(10-11) CsScTe2 surface (R-3m); DFT-r2SCAN; E_surf 0.29 J/m2
(110) AgZn2BSe4 surface (I-42m); DFT-r2SCAN; E_surf 0.34 J/m2
(221) LiMnPd2 surface (Fm-3m); DFT-r2SCAN; workfunction 3.82 eV
NaAg2SbO4 (P4122); DFT-HSE06; calculated bandgap energy 1.49 eV
CeFeO3 (Pnma); r²SCAN+U; net magnetization 0.00 μB per atom
ordered GaTe0.25Se0.75 (P3m1); vdW-DF-cx; E_form -0.47 eV atom⁻¹
Ga3AsS3 (Pmn21); the study of doping limits (r²SCAN+rVV10, against HSE06's band edges); p-type Fermi level limit above Ev 1.17 eV; depth of the n-type pinning level below the bottom of the conduction band 0.49 eV; lower of the two doping limits, each measured into the gap from its band edge 0.49 eV
Sc23SnSe24S24 (P-1); DFT-r2SCAN; net magnetization 0.00 μB per atom
(10-11) Bi2O3 surface (R3); DFT-r2SCAN; E_surf 0.49 J/m2
double perovskite Sr2AlTaO6; MS2; density ρ 6.78 g/cm3
ordered HgW0.5Mo0.5O4 (Pc); DFT-r2SCAN; shear modulus of elasticity 30 GPa; tensile modulus 71 GPa
Ba2ThPd3 (Immm); DFT-r2SCAN; bulk modulus K 33 GPa